H migration by the interstitial mechanism in CaF2 (fluorite-type, charge -1) was studied in RPA+ on r²SCAN's orbitals (remark: this method missed its lab check), where its migration barrier in all three dimensions equals 0.63 eV.
V_Mg in BeMgSi2P4 (I-4, #82) was studied in HSE06 (remark: further charges may be stable), where its (0/-1) thermodynamic transition level above the valence band edge equals 0.77 eV, its (0/-1) thermodynamic transition level below the conduction band edge equals 1.21 eV, its (-1/-2) thermodynamic transition level above the valence band edge equals 1.21 eV and its (-1/-2) thermodynamic transition level below the conduction band edge equals 0.77 eV.